Compound, System, Functional, Remark, Initial-state In 1s binding-energy shift (relative to its element's mean in the defect-free film) [eV], Initial-state In 1s binding-energy shift (relative to the same atom without the defect) [eV]
amorphous InZnO_x (In/Zn = 5/1), "In atom (bonded to 4 O and 1 H; to 5 O without the defect; 1.99 Å from the defect) at an O vacancy with one H 3.7 Å away (charge -1; as H on metal; the missing O was bonded to 3 In; the metals nearest to the vacant site are In at 1.9 Å, In at 2.0 Å, In at 2.4 Å, In at 2.7 Å and Zn at 4.0 Å)", r²SCAN, "not checked against measurements; a learned potential made the glass; the structure isn't a minimum in HSE06; it may ionize in a larger cell; metals trap two of the electrons, and in HSE06 such forms are almost never as stable as charge +1; without the cell's charged background, about 0.2 eV higher per unit of positive charge; with the core hole its sign may differ", 0.40, 0.34